PBEsol gives CaSbNO2 [#46] (in the unit cell of SrSbNO2) a calculated band gap of 0.59 eV.